First-principles data

Compound & Space group & System & Functional & Remark & Result \\
\hline
orthorhombic NiGe & Pnma & +2% axial strain in the [010] direction & PET-OMAD-S (machine-learned potential) & - & strain energy 0.883 meV atom⁻¹; uniaxial stress (tension positive) 1.208 GPa \\
wurtzite AlSb & P63mc & +1.5% shear strain between [11-20] and [0001] & LDA & - & strain energy 0.504 meV atom⁻¹; shear component of the stress tensor 0.380 GPa \\
BaSrTi$_2$O$_6$ & P4mm & +3% biaxial (001) strain at constant perpendicular cell length & rigid-ion Morse (force field) & doubtful & strain energy 23.25 meV atom⁻¹; direction-averaged in-plane stress σ$_{ip}$ (positive for tension) 9.194 GPa \\
InAlSb$_2$ & P$\bar{4}$m2 & -2.25% biaxial (001) strain at constant perpendicular cell length & PBE & - & strain energy 10.58 meV atom⁻¹; direction-averaged in-plane stress σ$_{ip}$ (positive for tension) -2.411 GPa \\
ZrNbN$_2$ & P4/mmm & -1% axial strain in the [110] direction & PET-OMat-S (machine-learned potential) & - & strain energy 1.780 meV atom⁻¹; uniaxial stress (tension positive) -5.018 GPa \\
ilmenite-type ZnSnO$_3$ & - & +1.5% isotropic strain within the (0001) plane & PBE & - & strain energy 5.244 meV atom⁻¹; direction-averaged in-plane stress σ$_{ip}$ (positive for tension) 4.581 GPa \\
rutile TiO$_2$ & P4$_2$/mnm & +1% isotropic strain within the (001) plane & PBEsol & - & strain energy 2.322 meV atom⁻¹; direction-averaged in-plane stress σ$_{ip}$ (positive for tension) 3.538 GPa \\
Sr$_2$ZrTiO$_6$ & Fm$\bar{3}$m & -2% axial strain in the [001] direction & PBE & - & strain energy 5.053 meV atom⁻¹; uniaxial stress (tension positive) -6.099 GPa \\
Bi$_2$Te & P$\bar{3}$m1 & -0.75% isotropic strain within the (0001) plane & PBE & - & strain energy 0.275 meV atom⁻¹; direction-averaged in-plane stress σ$_{ip}$ (positive for tension) -0.309 GPa \\
Cu$_2$S & I4$_1$/amd & +2.25% biaxial (001) strain at constant perpendicular cell length & PET-MAD-S 1.6 (machine-learned potential) & - & strain energy 8.382 meV atom⁻¹; direction-averaged in-plane stress σ$_{ip}$ (positive for tension) 3.772 GPa \\
In$_2$GaAlSe$_6$ & R3 & +2.25% axial strain in the [0001] direction & SevenNet-l3i5 (machine-learned potential) & - & strain energy 2.669 meV atom⁻¹; uniaxial stress (tension positive) 1.577 GPa \\
CaCO3 & Pnma & +2.4% biaxial strain in the (001) plane, other dimensions held & SevenNet-0+D3(BJ) (machine-learned potential) & - & strain energy 7.493 meV atom⁻¹; direction-averaged in-plane stress σ$_{ip}$ (positive for tension) 3.782 GPa \\
GaSc$_2$AlB$_2$N$_6$ & Cm & -1% axial strain in the [100] direction & PBE & - & strain energy 0.592 meV atom⁻¹; uniaxial stress (tension positive) -1.725 GPa \\
TiTaNbC$_3$ & I4mm & +0.5% axial strain in the [110] direction & MACE-MPA-0 (machine-learned potential) & - & strain energy 0.518 meV atom⁻¹; uniaxial stress (tension positive) 3.010 GPa \\
ZrS2 & - & sheet, -0.75% biaxial strain in its plane & r2SCAN & - & strain energy 1.476 meV atom⁻¹; mean normal membrane stress (tension positive) -0.757 N/m \\
Ga$_2$AlP$_3$ & C222 & -3% isotropic strain within the (010) plane & PET-OMAD-S (machine-learned potential) & - & strain energy 14.50 meV atom⁻¹; direction-averaged in-plane stress σ$_{ip}$ (positive for tension) -3.946 GPa \\
willemite-II Si$_3$N$_4$ & - & -1.5% isotropic strain within the (111) plane & PBE & - & strain energy 8.342 meV atom⁻¹; direction-averaged in-plane stress σ$_{ip}$ (positive for tension) -9.270 GPa \\
B2 CsI & - & -3.6% biaxial (110) strain at constant perpendicular cell length & SCAN & - & strain energy 13.98 meV atom⁻¹; direction-averaged in-plane stress σ$_{ip}$ (positive for tension) -1.401 GPa \\
Fe5Co & P-3m1 & -0.8% biaxial strain in the (0001) plane & EAM (force field) & - & strain energy 1.283 meV atom⁻¹; direction-averaged in-plane stress σ$_{ip}$ (positive for tension) -2.271 GPa \\
MgPb$_2$Se$_2$Te & Imm2 & -0.75% isotropic strain within the (010) plane & MACE-MPA-0 (machine-learned potential) & - & strain energy 1.196 meV atom⁻¹; direction-averaged in-plane stress σ$_{ip}$ (positive for tension) -0.896 GPa \\
ilmenite-type LiTaO3 & R-3 & +3.6% shear strain between [11-20] and [0001] & PBE & - & strain energy 0.673 meV atom⁻¹; shear component of the stress tensor 0.530 GPa \\
Mg$_3$ZnO$_4$ & Cmmm & -2.4% axial strain in the [010] direction & rigid-ion Morse (force field) & - & strain energy 4.605 meV atom⁻¹; uniaxial stress (tension positive) -6.834 GPa \\
hexagonal LaBr$_3$ & - & +2.4% biaxial (0001) strain at constant perpendicular cell length & vdW-DF2 & - & strain energy 6.426 meV atom⁻¹; direction-averaged in-plane stress σ$_{ip}$ (positive for tension) 1.164 GPa \\
Bi$_2$Sb$_4$Se$_2$Te$_7$ & C2/m & +0.8% axial strain in the [010] direction & PBE+D3(BJ) & - & strain energy 0.296 meV atom⁻¹; uniaxial stress (tension positive) 0.430 GPa \\